crystal  symmetry  case  method  remark  S at carrier concentration 1e+18 cm⁻³ and T = 600 K [μV/K]  S at carrier concentration 1e+19 cm⁻³ and T = 600 K [μV/K]  S at carrier concentration 1e+20 cm⁻³ and T = 600 K [μV/K]  S at carrier concentration 1e+21 cm⁻³ and T = 600 K [μV/K]
Ag2B2SeS3  C2  holes  r²SCAN + spin-orbit coupling  -  710  513  326  166
cubic antiperovskite Ca3PN  -  conduction electrons  r²SCAN + spin-orbit coupling  -  -535  -339  -158  -49
L10 NiZn  -  conduction electrons  r²SCAN + spin-orbit coupling  The undoped crystal's own electrons and holes change the coefficient by 10 μV/K or more up to 10²¹ per cm³ at 300 K, up to 10²¹ at 600 K and up to 10²¹ at 900 K, and the second set's often at heavier doping and lower temperature too. Those values hang on the overlap, and on giving electrons and holes the same relaxation time  -7  -7  -7  -7
monoclinic La4N2S3  C2/m  conduction electrons  r²SCAN + spin-orbit coupling  -  -633  -435  -238  -58